DFT results

[DFT (PBE)] B1 LuTe: electronic density of states near the Fermi level (within about 0.2 eV) = 0.589 states/eV per atom, mean magnitude of the group velocity on the Fermi surface = 7.746 10⁵ m/s, GH = 16.42 GPa, Young's modulus (Voigt–Reuss–Hill average) = 45.47 GPa, elastic stiffness constant C11 = 167.0 GPa, elastic stiffness constant C12 = 14.80 GPa
[WC] LiWO2 (space group R-3m): electronic density of states near the Fermi level (within about 0.2 eV) = 0.213 states/eV per atom, mean magnitude of the group velocity on the Fermi surface = 7.503 10⁵ m/s